Relaxed structures from a DFT study of interstitial Ni at the Ga core of the perfect 60° dislocation in GaAs (F-43m)

They can include metastable forms and reference structures, such as a clean host or a free molecule. Learned potentials proposed many of the starting structures, and made any amorphous part.

The defect in the dipole's cell (As288Ga288Ni, charge +1, net moment 1 μB), relaxed in r2SCAN:
577
Lattice="18.9511 -19.7375 -0.8986 22.6495 19.7375 0.508 0 0 16.0337" pbc="T T T"
As 24.827 -0.434 -0.207
Ga 27.045 0.496 -0.236
As 23.019 -3.709 0.022
Ga 18.339 -2.88 0.003
Ga 25.325 -2.875 0.03
Ga 23.183 -6.174 0.147
As 16.103 -3.753 0.088
As 20.645 -16.857 0.206
Ga 23.027 -16.025 0.204
As 23.19 -13.558 0.235
As 25.607 -10.277 0.234
Ga 20.93 -9.452 0.224
As 20.876 -6.991 0.166
As 27.959 -6.925 0.214
Ga 16.271 -6.193 0.223
As 30.339 -3.44 0.205
Ga 16.127 -16.031 0.262
As 16.277 -13.578 0.322
Ga 25.554 -12.768 0.253
Ga 18.582 -12.738 0.263
As 18.625 -10.283 0.266
Ga 27.953 -9.446 0.276
Ga 30.3 -6 0.282
Ga 14.072 -9.476 0.382
As 14.014 -7.055 0.388
Ga 11.647 -3.016 0.417
As 11.14 -0.642 0.387
As 11.786 -10.286 0.506
Ga 32.878 -2.742 0.497
Ga 9.478 -6.365 0.617
As 7.164 -7.042 0.721
As 9.473 -3.984 0.744
As 40.429 -0.432 0.66
As 33.512 -0.32 0.731
Ga 35.922 0.446 0.689
As 36.464 2.869 0.827
Ga 5.171 -2.853 0.873
Ga 1.201 0.445 1.044
Ga 32.151 3.971 0.975
As 32.133 6.357 1.047
Ga 34.448 7.048 0.951
As 5.71 -0.438 1.071
Ga 8.136 0.33 1.067
As 8.824 2.742 1.138
As 29.929 3.076 1.093
Ga 27.57 7.094 1.223
Ga 29.817 10.292 1.155
Ga 11.358 3.447 1.267
Ga 25.389 3.829 1.31
As 11.315 5.998 1.253
As 25.304 6.249 1.342
Ga 13.649 6.919 1.33
As 13.657 9.44 1.28
As 27.524 9.509 1.25
Ga 22.963 10.302 1.341
Ga 25.331 13.596 1.336
As 18.401 6.154 1.409
Ga 20.701 6.992 1.399
As 20.665 9.452 1.374
Ga 15.999 10.271 1.35
As 16.063 12.759 1.356
As 23.024 12.753 1.375
Ga 18.422 13.56 1.396
As 25.504 16.045 1.417
As 14.45 -0.543 1.549
As 16.256 2.833 1.468
As 23.205 2.861 1.513
Ga 18.555 3.69 1.497
As 18.621 16.024 1.457
Ga 20.996 16.87 1.463
Ga 16.679 0.385 1.676
As 21.372 -0.436 1.765
As 28.283 -0.36 1.821
Ga 23.631 0.418 1.754
As 19.524 -3.714 2.03
Ga 21.8 -2.881 1.995
As 26.61 -3.66 2.077
Ga 14.936 -2.929 2.074
Ga 28.957 -2.781 2.143
Ga 30.281 0.894 2.1
Ga 19.539 -16.019 2.219
Ga 22.041 -12.734 2.24
As 22.094 -10.268 2.23
Ga 24.425 -9.456 2.228
As 17.423 -7.011 2.228
As 24.391 -6.979 2.167
Ga 19.702 -6.17 2.162
Ga 26.718 -6.143 2.195
As 17.201 -16.88 2.254
As 19.71 -13.562 2.26
Ga 15.185 -12.723 2.34
As 29.118 -10.323 2.298
Ga 17.487 -9.456 2.274
As 31.477 -6.894 2.314
As 15.201 -10.291 2.371
Ga 12.873 -6.262 2.41
As 12.752 -3.85 2.4
Ga 10.641 -9.517 2.531
Ga 33.853 -6.125 2.456
As 34.016 -3.639 2.506
As 10.615 -7.121 2.594
Ga 36.452 -2.862 2.568
Ga 6.076 -6.201 2.75
As 36.975 -0.431 2.682
Ga 39.357 0.425 2.673
Ga 8.463 -3.093 2.791
Ga 32.589 0.722 2.78
As 6.16 -3.772 2.852
Ga 35.475 3.796 2.851
As 35.54 6.216 2.935
As 2.272 -0.412 3.043
As 33.18 3.082 2.95
As 9.051 -0.726 3.094
Ga 4.651 0.438 3.073
As 5.206 2.864 3.105
Ga 7.654 3.618 3.137
Ga 28.755 3.911 3.065
Ga 30.995 7.123 3.066
As 30.963 9.522 3.137
As 7.76 6.11 3.163
As 28.715 6.308 3.212
Ga 10.139 6.885 3.236
As 12.67 2.703 3.311
As 26.575 2.876 3.302
Ga 24.131 7.054 3.348
As 24.104 9.491 3.338
Ga 12.487 10.312 3.263
Ga 26.394 10.316 3.273
As 26.427 12.749 3.324
Ga 13.149 0.234 3.431
Ga 14.988 3.635 3.427
As 14.877 6.12 3.358
As 21.872 6.17 3.411
Ga 17.201 6.968 3.4
As 17.177 9.445 3.363
Ga 19.503 10.27 3.379
As 19.57 12.734 3.397
Ga 21.897 13.574 3.391
Ga 24.433 16.894 3.437
As 19.77 2.858 3.529
Ga 22.037 3.717 3.503
As 22.096 16.03 3.457
As 17.905 -0.444 3.729
Ga 20.165 0.411 3.727
As 24.829 -0.441 3.807
Ga 27.052 0.47 3.783
As 23.019 -3.711 4.03
Ga 18.339 -2.88 4.012
Ga 25.326 -2.884 4.04
As 16.103 -3.753 4.096
As 20.646 -16.858 4.215
Ga 23.027 -16.025 4.213
As 23.19 -13.559 4.244
As 25.607 -10.279 4.242
Ga 20.929 -9.453 4.232
As 20.875 -6.992 4.174
As 27.959 -6.929 4.222
Ga 16.27 -6.193 4.232
Ga 23.182 -6.177 4.155
As 30.342 -3.45 4.213
Ga 16.126 -16.03 4.271
As 16.276 -13.578 4.33
Ga 25.555 -12.769 4.261
Ga 18.582 -12.738 4.271
As 18.624 -10.283 4.274
Ga 27.953 -9.448 4.283
Ga 30.302 -6.006 4.289
Ga 14.07 -9.478 4.39
As 14.012 -7.057 4.397
Ga 11.647 -3.017 4.425
As 11.139 -0.643 4.394
As 11.782 -10.288 4.514
Ga 32.877 -2.749 4.506
Ga 9.477 -6.366 4.626
As 7.163 -7.045 4.729
As 40.429 -0.433 4.669
As 33.513 -0.326 4.741
Ga 35.923 0.445 4.698
As 9.472 -3.985 4.752
As 36.461 2.869 4.838
Ga 5.171 -2.853 4.882
Ga 32.163 3.988 4.972
Ga 34.444 7.046 4.959
As 5.71 -0.439 5.08
Ga 8.136 0.33 5.075
Ga 1.201 0.444 5.053
As 8.824 2.742 5.147
As 29.913 3.026 5.092
As 32.115 6.368 5.058
Ga 27.56 7.077 5.235
Ga 29.815 10.288 5.164
Ga 11.358 3.448 5.276
Ga 25.378 3.839 5.35
As 11.315 5.998 5.261
As 25.288 6.256 5.348
Ga 13.649 6.92 5.338
As 13.656 9.441 5.287
As 27.525 9.497 5.258
Ga 25.331 13.595 5.345
As 18.4 6.155 5.418
Ga 20.7 6.993 5.412
As 20.665 9.452 5.384
Ga 15.999 10.271 5.359
Ga 22.964 10.299 5.357
As 16.063 12.759 5.364
As 23.024 12.751 5.387
Ga 18.422 13.559 5.405
As 25.503 16.045 5.425
As 16.254 2.834 5.475
As 23.213 2.854 5.53
Ni 27.535 2.915 5.455
Ga 18.553 3.69 5.505
As 18.621 16.023 5.465
Ga 20.996 16.869 5.472
As 14.449 -0.543 5.557
Ga 16.678 0.386 5.683
As 21.374 -0.437 5.775
As 28.278 -0.394 5.84
Ga 23.637 0.41 5.768
As 19.523 -3.715 6.038
Ga 21.8 -2.884 6.004
As 26.607 -3.674 6.086
Ga 14.935 -2.928 6.083
Ga 30.293 0.847 6.107
Ga 19.539 -16.02 6.227
Ga 22.041 -12.735 6.248
As 22.092 -10.27 6.238
Ga 24.423 -9.46 6.236
As 17.422 -7.011 6.236
As 24.388 -6.984 6.175
Ga 19.701 -6.171 6.17
Ga 26.716 -6.154 6.203
Ga 28.959 -2.808 6.155
As 17.2 -16.88 6.261
As 19.709 -13.563 6.268
Ga 15.182 -12.724 6.347
As 29.118 -10.324 6.307
Ga 17.485 -9.457 6.282
As 31.477 -6.896 6.324
As 15.198 -10.292 6.38
Ga 12.874 -6.261 6.419
As 12.752 -3.85 6.408
Ga 10.643 -9.514 6.543
Ga 33.853 -6.127 6.465
As 34.016 -3.641 6.516
As 10.616 -7.118 6.603
Ga 36.453 -2.863 6.576
As 36.976 -0.432 6.691
Ga 39.358 0.424 6.681
Ga 6.075 -6.203 6.758
Ga 8.463 -3.093 6.799
Ga 32.602 0.719 6.794
As 6.16 -3.773 6.86
Ga 35.455 3.797 6.852
As 35.535 6.216 6.944
As 33.149 3.088 6.964
As 9.052 -0.727 7.101
As 2.272 -0.413 7.051
Ga 4.652 0.437 7.082
As 5.206 2.864 7.113
Ga 7.655 3.618 7.146
Ga 30.999 7.132 7.095
As 30.966 9.529 7.148
Ga 28.812 3.942 7.196
As 7.76 6.109 7.171
As 28.715 6.333 7.233
Ga 10.139 6.885 7.245
As 12.669 2.703 7.319
Ga 12.487 10.311 7.272
Ga 26.394 10.312 7.279
As 26.426 12.746 7.331
Ga 13.148 0.234 7.439
Ga 14.988 3.635 7.435
As 14.877 6.121 7.367
As 21.871 6.168 7.422
Ga 17.201 6.968 7.409
Ga 24.135 7.037 7.37
As 17.176 9.445 7.372
As 24.106 9.479 7.355
Ga 19.503 10.269 7.389
As 19.569 12.734 7.406
Ga 21.897 13.573 7.401
Ga 24.433 16.894 7.445
As 26.603 2.796 7.527
As 19.764 2.858 7.535
Ga 22.031 3.715 7.511
As 22.096 16.029 7.466
As 17.902 -0.446 7.736
Ga 20.16 0.41 7.734
As 24.825 -0.459 7.817
Ga 27.077 0.398 7.839
As 23.013 -3.72 8.039
Ga 18.339 -2.881 8.02
Ga 25.321 -2.9 8.048
As 16.102 -3.753 8.105
As 20.646 -16.858 8.222
Ga 23.027 -16.025 8.221
Ga 20.927 -9.456 8.24
As 20.872 -6.996 8.183
As 27.959 -6.931 8.232
Ga 16.27 -6.193 8.24
Ga 23.179 -6.184 8.164
As 30.343 -3.456 8.228
Ga 16.119 -16.03 8.273
As 16.273 -13.578 8.337
As 23.189 -13.559 8.252
Ga 25.554 -12.77 8.27
Ga 18.58 -12.739 8.278
As 18.622 -10.285 8.282
As 25.607 -10.28 8.251
Ga 27.953 -9.45 8.293
Ga 30.302 -6.011 8.3
Ga 14.071 -9.477 8.4
As 14.013 -7.056 8.405
Ga 11.647 -3.017 8.434
As 11.139 -0.643 8.404
As 11.784 -10.286 8.524
Ga 32.878 -2.751 8.515
Ga 9.477 -6.366 8.635
As 7.163 -7.044 8.738
As 40.429 -0.432 8.677
Ga 35.925 0.445 8.708
As 9.472 -3.985 8.761
As 33.518 -0.328 8.756
As 36.45 2.872 8.839
Ga 5.171 -2.854 8.89
Ga 32.133 3.972 9.007
Ga 34.445 7.047 8.971
As 5.711 -0.439 9.088
Ga 8.138 0.33 9.084
Ga 1.201 0.445 9.061
As 32.127 6.358 9.071
As 8.824 2.742 9.155
As 29.898 3.084 9.163
Ga 29.815 10.289 9.177
Ga 11.358 3.448 9.284
As 11.315 5.998 9.27
Ga 13.649 6.92 9.347
Ga 27.562 7.09 9.262
As 13.656 9.441 9.297
As 27.522 9.505 9.27
As 18.4 6.154 9.427
As 25.309 6.211 9.358
Ga 20.701 6.99 9.424
As 20.665 9.45 9.393
Ga 15.998 10.27 9.368
Ga 22.965 10.296 9.368
As 23.025 12.749 9.396
As 16.062 12.759 9.374
Ga 18.421 13.559 9.414
Ga 25.331 13.594 9.353
As 25.504 16.044 9.433
As 16.253 2.833 9.484
As 23.198 2.849 9.527
Ga 18.551 3.689 9.514
Ga 25.409 3.778 9.463
As 18.621 16.023 9.474
Ga 20.996 16.87 9.48
As 14.448 -0.544 9.565
Ga 16.676 0.385 9.691
As 21.364 -0.444 9.781
Ga 23.623 0.406 9.771
As 28.297 -0.409 9.873
As 19.521 -3.718 10.047
Ga 21.797 -2.888 10.013
As 26.608 -3.674 10.097
Ga 14.935 -2.929 10.091
Ga 30.282 0.875 10.101
Ga 19.536 -16.02 10.232
As 22.092 -10.271 10.246
Ga 24.423 -9.461 10.245
As 17.422 -7.012 10.245
As 24.388 -6.985 10.185
Ga 19.7 -6.173 10.179
Ga 26.715 -6.154 10.213
Ga 28.963 -2.818 10.176
As 17.197 -16.878 10.265
As 19.708 -13.563 10.276
Ga 22.04 -12.735 10.256
As 29.118 -10.324 10.316
Ga 17.486 -9.458 10.291
As 31.477 -6.896 10.335
Ga 15.184 -12.724 10.357
As 15.2 -10.291 10.389
Ga 12.873 -6.262 10.427
As 12.752 -3.85 10.416
Ga 33.852 -6.127 10.474
As 34.017 -3.641 10.526
Ga 10.641 -9.516 10.552
As 10.615 -7.12 10.612
Ga 36.453 -2.862 10.585
As 36.976 -0.431 10.701
Ga 39.357 0.426 10.69
Ga 6.075 -6.202 10.768
Ga 8.463 -3.093 10.808
Ga 32.593 0.731 10.797
As 6.16 -3.773 10.869
Ga 35.465 3.797 10.866
As 33.171 3.09 10.98
As 35.541 6.217 10.953
As 9.051 -0.727 11.111
As 2.273 -0.412 11.059
Ga 4.652 0.438 11.09
As 5.206 2.864 11.122
Ga 30.997 7.123 11.1
Ga 7.655 3.618 11.154
Ga 28.757 3.91 11.176
As 7.76 6.109 11.18
As 28.718 6.314 11.24
As 30.965 9.522 11.157
As 12.669 2.703 11.328
Ga 10.139 6.884 11.254
Ga 12.486 10.311 11.282
Ga 26.391 10.315 11.291
As 26.425 12.748 11.341
Ga 13.149 0.233 11.447
As 26.599 2.91 11.438
Ga 14.988 3.635 11.444
As 14.877 6.121 11.375
As 21.878 6.163 11.429
Ga 17.201 6.968 11.417
Ga 24.151 7.019 11.376
As 17.176 9.445 11.38
As 24.11 9.466 11.36
Ga 19.503 10.269 11.397
As 19.569 12.734 11.414
Ga 21.896 13.575 11.408
As 19.762 2.856 11.544
Ga 22.031 3.707 11.518
As 22.096 16.03 11.474
Ga 24.433 16.894 11.453
As 17.9 -0.447 11.744
Ga 20.159 0.409 11.742
As 24.824 -0.44 11.821
Ga 27.042 0.489 11.789
As 23.018 -3.712 12.047
Ga 18.338 -2.881 12.029
As 16.102 -3.753 12.113
Ga 25.324 -2.882 12.055
As 20.643 -16.857 12.23
Ga 23.026 -16.025 12.229
Ga 20.929 -9.454 12.249
As 20.875 -6.993 12.191
As 27.958 -6.929 12.242
Ga 16.27 -6.193 12.249
Ga 23.182 -6.177 12.173
As 30.343 -3.453 12.242
Ga 16.126 -16.03 12.284
As 16.276 -13.578 12.347
As 23.189 -13.559 12.26
Ga 25.554 -12.77 12.278
Ga 18.582 -12.738 12.288
As 18.624 -10.283 12.291
As 25.606 -10.279 12.26
Ga 27.953 -9.449 12.302
Ga 30.301 -6.009 12.312
Ga 14.072 -9.476 12.408
As 14.014 -7.055 12.414
Ga 11.647 -3.017 12.442
As 11.139 -0.643 12.412
As 11.787 -10.285 12.532
Ga 32.88 -2.745 12.523
Ga 9.476 -6.366 12.643
As 7.163 -7.045 12.746
As 40.429 -0.431 12.685
Ga 35.919 0.446 12.715
As 9.473 -3.985 12.769
As 33.508 -0.322 12.76
As 36.463 2.87 12.849
Ga 5.171 -2.853 12.899
Ga 32.139 3.973 13.016
Ga 34.447 7.049 12.98
As 5.71 -0.438 13.096
Ga 8.137 0.33 13.092
Ga 1.201 0.445 13.069
As 29.907 3.1 13.15
As 32.133 6.361 13.077
As 8.824 2.743 13.164
Ga 29.815 10.287 13.183
Ga 11.358 3.447 13.293
As 11.315 5.998 13.279
Ga 27.558 7.085 13.259
As 13.656 9.44 13.306
As 27.522 9.502 13.277
Ga 25.437 3.751 13.428
As 18.402 6.154 13.435
As 25.311 6.196 13.371
Ga 13.649 6.919 13.356
Ga 20.704 6.989 13.427
As 20.666 9.45 13.4
Ga 15.998 10.27 13.376
Ga 22.966 10.296 13.368
As 23.025 12.749 13.401
As 16.063 12.759 13.382
Ga 18.421 13.56 13.421
Ga 25.33 13.596 13.361
As 25.503 16.046 13.442
As 16.253 2.833 13.493
As 23.209 2.861 13.535
Ga 18.552 3.689 13.521
As 18.621 16.024 13.482
Ga 20.996 16.871 13.488
As 14.449 -0.544 13.574
Ga 16.677 0.385 13.7
As 21.366 -0.442 13.789
As 28.274 -0.355 13.844
Ga 23.619 0.421 13.777
Ga 21.798 -2.885 14.021
As 19.522 -3.717 14.055
As 26.607 -3.661 14.103
Ga 14.935 -2.928 14.1
Ga 30.274 0.906 14.115
Ga 19.538 -16.019 14.243
As 24.39 -6.979 14.193
Ga 19.701 -6.172 14.187
Ga 26.717 -6.144 14.221
Ga 28.95 -2.778 14.169
As 17.2 -16.879 14.277
As 19.71 -13.562 14.285
Ga 22.041 -12.734 14.265
As 22.093 -10.268 14.255
As 29.118 -10.324 14.325
Ga 17.487 -9.457 14.3
Ga 24.424 -9.456 14.253
As 17.423 -7.012 14.253
As 31.478 -6.895 14.344
Ga 15.186 -12.723 14.366
As 15.201 -10.291 14.397
Ga 12.873 -6.261 14.436
As 12.752 -3.85 14.425
Ga 33.853 -6.125 14.482
As 34.016 -3.639 14.534
Ga 10.642 -9.515 14.558
As 10.616 -7.119 14.62
Ga 36.453 -2.861 14.593
As 36.975 -0.43 14.707
Ga 39.357 0.425 14.698
Ga 6.075 -6.201 14.775
Ga 8.463 -3.093 14.816
Ga 32.583 0.731 14.806
As 6.16 -3.772 14.877
Ga 35.475 3.796 14.873
As 33.186 3.086 14.98
As 35.543 6.216 14.961
As 9.052 -0.727 15.119
As 2.272 -0.412 15.068
Ga 4.651 0.438 15.099
As 5.205 2.865 15.13
Ga 31 7.124 15.102
Ga 7.654 3.619 15.163
Ga 28.766 3.911 15.164
As 7.759 6.11 15.189
As 28.721 6.315 15.24
As 30.967 9.523 15.164
As 12.67 2.703 15.336
Ga 10.139 6.885 15.262
Ga 12.487 10.311 15.29
Ga 26.392 10.317 15.295
As 26.426 12.749 15.348
As 26.604 2.916 15.433
As 14.877 6.12 15.383
As 21.878 6.167 15.436
Ga 17.201 6.968 15.424
Ga 24.145 7.036 15.363
As 17.177 9.445 15.388
As 24.107 9.478 15.364
Ga 19.503 10.269 15.403
As 19.57 12.734 15.422
Ga 21.896 13.575 15.414
Ga 13.15 0.234 15.456
Ga 14.989 3.635 15.453
Ga 22.031 3.712 15.518
As 22.096 16.031 15.481
Ga 24.433 16.895 15.462
As 19.764 2.857 15.552
As 17.903 -0.446 15.753
Ga 20.162 0.41 15.751
